Calculations on Ga2AlP3 in P3m1, no. 156 (-0.5% biaxial strain parallel to (11-20)) with PBE yield a calculated VBM–CBM gap of 1.59 eV. With GW (G₀W₀@PBE), we obtain for diamond (carbon) (-0.5% biaxial strain parallel to (111)) a calculated VBM–CBM gap of 5.57 eV. Experiment gives unstrained C (diamond, Fd-3m) a band gap of 5.48 eV (0 K). Calculations on ordered AlW0.5Mo0.5 in C2/m, no. 12 (+1% biaxial strain parallel to (001)) with PBEsol yield a calculated VBM–CBM gap of 0.00 eV. Calculations on ordered AlP0.5As0.5 in R3m, no. 160 (uniaxial [11-20] strain of +1.5%, laterally clamped) with mBJ yield a calculated VBM–CBM gap of 2.11 eV. With PBE, we obtain for CdZnSn2O6 in R3, no. 146 a calculated VBM–CBM gap of 1.21 eV. Calculations on Pb3Si5 in Pmm2 (-2% biaxial strain in the (001) plane) with PBE yield a calculated VBM–CBM gap of 0.00 eV. With PBE, we obtain for ordered Si0.5Ge0.5 in Pmma, no. 51 ((100)-plane biaxial strain: +2.4%, cell clamped out of plane) (remark: doubtful: the gap is so narrow that the bands may be crossed or inverted) a calculated VBM–CBM gap of 0.10 eV. Experiment gives Si0.5Ge0.5 (alloy, amorphous) an optical gap of 1.43 eV (film, hydrogenated a-Si,Ge:H, about 50 at.% Ge, magnetron sputtered, Tauc plot). With HSE06, we obtain for tetragonal barium titanate (+1.5% biaxial strain parallel to (001)) a calculated VBM–CBM gap of 3.16 eV. Measurements on unstrained BaTiO3 (tetragonal, P4mm) find a band gap of 3.2 eV (approximate).